At the r2SCAN+D3(BJ)+SOC level, the neutral v<sub>N</sub> defect (next to 3 Nb and 3 Zr) in HfN<sub>4</sub>Nb<sub>2</sub>Zr (space group P-6m2) (supercell of 32 atoms) shows a density of states within about 0.4 eV of the Fermi energy of 0.368 states/eV per atom.

According to HSE, the neutral v<sub>Zr</sub> defect (next to 6 N) in C<sub>3</sub>In<sub>2</sub>N<sub>3</sub>Zr<sub>8</sub> (space group P-3m1) (supercell of 48 atoms) has a density of states within about 0.4 eV of the Fermi energy of 0.253 states/eV per atom.

According to r²SCAN, the Nb<sub>Hf</sub> defect (3-fold site) in C<sub>2</sub>Hf<sub>3</sub>Si (space group P6<sub>3</sub>/mmc) (1 of 18 replaced) has a density of states within about 0.4 eV of the Fermi energy of 0.270 states/eV per atom.

At the BEEF-vdW level, the Nb<sub>Sc</sub> defect in rock-salt ScSe (space group Fm-3m) (1 of 16 replaced) shows a density of states within about 0.4 eV of the Fermi energy of 0.685 states/eV per atom.